At the DFT-PBEsol level, Al1 Cd1 Cu3 Mg1 [P63mc, No. 186] shows a wavenumber of the lowest-lying optical phonon at the Brillouin zone centre (negative if imaginary) of 87.23 1/cm.